First-principles data

Mg4Ir3Zn (space group I4/mmm)
functional: DFT-r2SCAN
remark: metallic, and in good metals electrons carry most of the heat
bulk over shear modulus: 2.01
longitudinal sound speed: 4.61 km/s
transverse sound speed: 2.52 km/s
mean sound speed: 2.81 km/s
Debye temperature: 339 K
minimum lattice thermal conductivity: 0.88 W/(m K)

Sr8N4S (space group F-43m)
functional: r2SCAN+rVV10
bulk over shear modulus: 4.74
longitudinal sound speed: 3.88 km/s
transverse sound speed: 1.57 km/s
mean sound speed: 1.78 km/s
Debye temperature: 176 K
minimum lattice thermal conductivity: 0.43 W/(m K)

C$_{8}$H$_{16}$N$_{2}$O$_{12}$Se$_{2}$V$_{2}$ (space group P$\bar{1}$)
functional: r2SCAN+rVV10
bulk over shear modulus: 2.30
longitudinal sound speed: 4.16 km/s
transverse sound speed: 2.18 km/s
mean sound speed: 2.44 km/s
Debye temperature: 341 K
minimum lattice thermal conductivity: 1.0 W/(m K)

Sc3Te4 (space group R3m)
functional: r2SCAN+rVV10
remark: metallic, and in good metals electrons carry most of the heat
bulk over shear modulus: 1.92
longitudinal sound speed: 3.31 km/s
transverse sound speed: 1.84 km/s
mean sound speed: 2.04 km/s
Debye temperature: 199 K
minimum lattice thermal conductivity: 0.41 W/(m K)

Ti5Co4Al (space group P4/mmm)
functional: DFT-r2SCAN
remark: metallic, and in good metals electrons carry most of the heat
bulk over shear modulus: 1.84
longitudinal sound speed: 6.57 km/s
transverse sound speed: 3.69 km/s
mean sound speed: 4.10 km/s
Debye temperature: 508 K
minimum lattice thermal conductivity: 1.3 W/(m K)

MgIn$_{2}$VO$_{6}$ (space group P1)
functional: r2SCAN+U
bulk over shear modulus: 2.10
longitudinal sound speed: 6.61 km/s
transverse sound speed: 3.57 km/s
mean sound speed: 3.98 km/s
Debye temperature: 529 K
minimum lattice thermal conductivity: 1.5 W/(m K)

cryolite-type sodium hexafluorogallate
functional: DFT-r2SCAN
bulk over shear modulus: 1.90
longitudinal sound speed: 5.19 km/s
transverse sound speed: 2.88 km/s
mean sound speed: 3.21 km/s
Debye temperature: 417 K
minimum lattice thermal conductivity: 1.2 W/(m K)

iron monoxide (space group C2/m)
functional: r2SCAN+U
bulk over shear modulus: 2.84
longitudinal sound speed: 6.39 km/s
transverse sound speed: 3.13 km/s
mean sound speed: 3.51 km/s
Debye temperature: 479 K
minimum lattice thermal conductivity: 1.5 W/(m K)
experiment: FeO (Fm-3m): Debye temperature = 493 K (298 K, from elastic constants); FeO (rock salt, Fm-3m): longitudinal speed of sound = 6.35 km/s (polycrystal), transverse speed of sound = 3.06 km/s (polycrystal)

La$_{2}$CoSnO$_{6}$ (space group P2$_{1}$/c)
functional: r2SCAN+U
bulk over shear modulus: 2.46
longitudinal sound speed: 5.88 km/s
transverse sound speed: 3.02 km/s
mean sound speed: 3.38 km/s
Debye temperature: 427 K
minimum lattice thermal conductivity: 1.2 W/(m K)

Ca$_{2}$MgSn$_{2}$ (space group P4/mbm)
functional: DFT-r2SCAN
remark: metallic, and in good metals electrons carry most of the heat
bulk over shear modulus: 1.44
longitudinal sound speed: 4.56 km/s
transverse sound speed: 2.74 km/s
mean sound speed: 3.03 km/s
Debye temperature: 295 K
minimum lattice thermal conductivity: 0.60 W/(m K)

Bi3ReO8 (space group I213)
functional: DFT-r2SCAN
bulk over shear modulus: 1.89
longitudinal sound speed: 2.97 km/s
transverse sound speed: 1.66 km/s
mean sound speed: 1.84 km/s
Debye temperature: 217 K
minimum lattice thermal conductivity: 0.55 W/(m K)

LaRhO3 (space group Cmcm)
functional: DFT-r2SCAN
bulk over shear modulus: 2.39
longitudinal sound speed: 6.22 km/s
transverse sound speed: 3.22 km/s
mean sound speed: 3.61 km/s
Debye temperature: 465 K
minimum lattice thermal conductivity: 1.3 W/(m K)

Zr$_{2}$Co$_{3}$Ru (space group P6$_{3}$/mmc)
functional: DFT-r2SCAN
remark: metallic, and in good metals electrons carry most of the heat
bulk over shear modulus: 4.20
longitudinal sound speed: 5.08 km/s
transverse sound speed: 2.16 km/s
mean sound speed: 2.44 km/s
Debye temperature: 297 K
minimum lattice thermal conductivity: 0.88 W/(m K)

La$_{2}$YInO$_{6}$ (space group P2$_{1}$/c)
functional: DFT-r2SCAN
bulk over shear modulus: 2.41
longitudinal sound speed: 6.00 km/s
transverse sound speed: 3.10 km/s
mean sound speed: 3.47 km/s
Debye temperature: 422 K
minimum lattice thermal conductivity: 1.1 W/(m K)

Y6RuAg5 (space group Cmmm)
functional: DFT-r2SCAN
remark: metallic, and in good metals electrons carry most of the heat
bulk over shear modulus: 2.67
longitudinal sound speed: 4.05 km/s
transverse sound speed: 2.03 km/s
mean sound speed: 2.27 km/s
Debye temperature: 238 K
minimum lattice thermal conductivity: 0.56 W/(m K)

K$_{4}$P$_{4}$O$_{12}$·2H$_{2}$O (space group P$\bar{1}$)
functional: DFT-r2SCAN
bulk over shear modulus: 2.53
longitudinal sound speed: 4.20 km/s
transverse sound speed: 2.14 km/s
mean sound speed: 2.39 km/s
Debye temperature: 295 K
minimum lattice thermal conductivity: 0.81 W/(m K)